Computed values

Q: What does r2SCAN give for the niobium chromium ruthenium nitride NbCr₂RuN₂ (P4mm) (remark: doubtful: it includes the strain energy of another functional's geometry)?
A: The ΔEf is -0.26 eV atom⁻¹.

Q: What does MACE-MPA-0 (machine-learned potential) give for intermetallic Co₂Ir₂NiCu₃ (P2) ((1,1) superlattice)?
A: The ΔEf is 0.11 eV atom⁻¹.

Q: What does PBE give for CoNiGe4 (P4/mmm)?
A: The ΔEf is -0.16 eV atom⁻¹.

Q: What does PET-MAD-S 1.6 (machine-learned potential) give for SnTiSi₂Ge₄ (P4̄2m) ((1,1) superlattice)?
A: The ΔEf is 0.18 eV atom⁻¹.

Task: estimate the PBE+D3(BJ) result for WNbSe₂S₂ (P3m1) ((2,2) superlattice).
Answer: ΔEf -0.86 eV atom⁻¹

Task: estimate the PBE result for SnPbSSe (P4/mmm).
Answer: ΔEf -0.47 eV atom⁻¹

Q: What does PBEsol give for the cesium tantalum selenide CsTaSe₃ (P6₃mc)?
A: The ΔEf is -0.97 eV atom⁻¹.

Q: What does PET-OMAD-S (machine-learned potential) give for SnK₂GeSb₂ (P3m1) ((2,2) superlattice)?
A: The ΔEf is -0.30 eV atom⁻¹.

Task: estimate the r2SCAN result for the indium gallium antimonide InGaSb₂ (P3m1) ((4,4) superlattice).
Answer: ΔEf -0.20 eV atom⁻¹

Q: What does PET-MAD-S 1.6 (machine-learned potential) give for In₂PSb (P4̄m2)?
A: The ΔEf is -0.25 eV atom⁻¹.

Q: What does r2SCAN give for WMoTi₂CN (Imm2) ((1,1) superlattice)?
A: The ΔEf is -0.67 eV atom⁻¹.

Task: estimate the PBEsol result for the cesium rubidium copper sulfide CsRbCu₂S₄ (C2/m) ((2,2) superlattice).
Answer: ΔEf -0.58 eV atom⁻¹

Q: What does LDA give for a two-dimensional crystal of gallium selenide GaSe?
A: The ΔEf is -0.52 eV atom⁻¹.

Task: estimate the PET-OMAD-S (machine-learned potential) result for MAX-phase GaTi₂C.
Answer: ΔEf -0.83 eV atom⁻¹

Q: What does PET-OMat-S (machine-learned potential) give for Ni₂RuPtSi₂Ge₂ (Pm) ((1,1) superlattice)?
A: The ΔEf is -0.41 eV atom⁻¹.

Q: What does PET-OMat-S (machine-learned potential) give for WMoGe₂Si₂ (Cmmm) ((1,1) superlattice)?
A: The ΔEf is -0.19 eV atom⁻¹.

Task: estimate the MS2 result for TlPbI3 (Cmcm) (remark: doubtful: it includes the strain energy of another functional's geometry).
Answer: ΔEf -0.71 eV atom⁻¹

Task: estimate the PBE result for SnGeSi₂O₈ (Pm) ((2,2) superlattice) (remark: doubtful: it includes the strain energy of another functional's geometry).
Answer: ΔEf -1.96 eV atom⁻¹

Q: What does PBE give for intermetallic MnFeCo (I4mm) (remark: doubtful: it includes the strain energy of another functional's geometry)?
A: The ΔEf is 0.06 eV atom⁻¹.

Q: What does PBE give for CoNiCu2 (P3m1)?
A: The ΔEf is 0.05 eV atom⁻¹.

Q: What does r2SCAN give for the yttrium gold tin germanide Y₂Au₂SnGe (P3m1) ((1,1) superlattice)?
A: The ΔEf is -0.91 eV atom⁻¹.

Task: estimate the LDA result for intermetallic Co₄AgAuZn₂ (P2/m) ((1,1) superlattice).
Answer: ΔEf 0.19 eV atom⁻¹

Task: estimate the rVV10 result for SnGeSeTe (Pm).
Answer: ΔEf -0.25 eV atom⁻¹

Task: estimate the PBEsol result for Y2PtAuZn2 (P4mm) (1 + 1 superlattice).
Answer: ΔEf -0.65 eV atom⁻¹

Task: estimate the PBE result for BaSrCd4As4 (P-3m1) (1 + 1 superlattice).
Answer: ΔEf -0.64 eV atom⁻¹

Task: estimate the PBE result for the hafnium titanium zirconium nitride HfTiZr₂N₄ (P6̄m2) ((2,2) superlattice).
Answer: ΔEf -1.65 eV atom⁻¹

Q: What does SevenNet-0+D3(BJ) (machine-learned potential) give for the sodium niobium oxide NaNbO₃ (Amm2)?
A: The ΔEf is -2.46 eV atom⁻¹.
As measured, NaNbO3 (orthorhombic, Pbcm) has a formation enthalpy of -1287 kJ/mol (298 K).

Q: What does PBEsol give for Hg2Zn2SeSTe2 (P3m1) (1 + 1 superlattice)?
A: The ΔEf is -0.32 eV atom⁻¹.

Task: estimate the r2SCAN result for PdPtGeSi (Pm) (1 + 1 superlattice) (remark: doubtful: it includes the strain energy of another functional's geometry).
Answer: ΔEf -0.53 eV atom⁻¹

Q: What does AM05 give for GaAlAsSb (Pm) ((2,2) superlattice) (remark: doubtful: it includes the strain energy of another functional's geometry)?
A: The ΔEf is -0.21 eV atom⁻¹.

Q: What does PBE give for WSiC₂ (P6₃mc)?
A: The ΔEf is 0.30 eV atom⁻¹.

Task: estimate the PBEsol result for intermetallic Mo₂Co₃Pt₃ (P4̄m2) (remark: doubtful: it includes the strain energy of another functional's geometry).
Answer: ΔEf -0.04 eV atom⁻¹